{"compound": "the gas-phase insertion RhCl(PF3)2 + SiCl2 → Rh(SiCl3)(PF3)2", "method": "ωB97X-D3(BJ)", "bond length r(Rh–Cl) (reactant 1, reacting bond) [Å]": 2.26, "MBO(Rh–Cl) for the reacting bond in the first reactant": 0.86, "q(Rh) (Hirshfeld, reactant 1) [e]": 0.13}
{"compound": "monoclinic HfO2", "system": "Rh_Hf defect, charge +1, spin 1, about C1 symmetry, nucleus: O with 1 Rh at 2.03 Å and 3 Hf at 2.17 to 2.30 Å, 2.03 Å from the atom with the most spin", "method": "PBEsol on HSE06 geometries", "isotropic ¹⁷O hyperfine constant A_iso [MHz]": 0.48, "¹⁷O dipolar hyperfine coupling T (A∥ = a_iso + 2T) [MHz]": 2.56, "oxygen-17 quadrupole coupling constant (QCC) [MHz]": -4.03, "N↑ − N↓ in the atom's Voronoi cell [electrons]": 0.053}
{"compound": "hafnium zirconium oxide HfZrO4", "space_group": "Pc", "system": "(H_i–Si_Hf) defect complex, polar orthorhombic phase, Hf and Zr in alternate (001) planes, charge 0, spin 1/2, about C1 symmetry, nucleus: O with 1 Si at 1.64 Å, 1 Hf at 2.12 Å and 1 Zr at 2.26 Å, 1.64 Å from the atom with the most spin", "method": "r2SCAN on HSE06 geometries", "remark": "this charge is never the stable one", "oxygen-17 quadrupole coupling constant (QCC) [MHz]": 3.05, "N↑ − N↓ in the atom's Voronoi cell [electrons]": 0.031}
{"compound": "protonolysis reaction Mo(OH)2Cl2(g) + H2O(g) → Mo(OH)3Cl(g) + HCl(g)", "method": "ωB97X-D3(BJ)", "molar reaction entropy Δ_rS at T = 298 K and p = 1 bar [J/(mol K)]": -16.8, "ΔZPE of reaction [kJ/mol]": -6.2}